Simulation summary

## V<sub>3</sub>GaN (space group Cmcm, No. 63)
DFT-PBEsol results
volume: 11.6 Å³/atom